Computed values

Compound & Symmetry & Case & Functional & Remark & Result \\
\hline
BaAuIn2Ge & I4mm & (100) surface, 7.0 Å film & LDA & - & work function 3.9 eV \\
hexagonal Gd$_{2}$O$_{2}$S & P$\bar{3}$m1 & - & PBEsol+SOC & - & magnetic moment 2.8 μB per atom \\
monoclinic S$_{7}$SeSn$_{2}$Zr$_{2}$ & Pm & 2D form, 1 layer thick & rVV10 & doubtful & ionization energy 6.6 eV \\
tetragonal GeO$_{4}$Sn & I4$_{1}$md & (110) face, t$_{film}$ = 9.2 Å & r²SCAN & - & surface energy 1.2 J/m² \\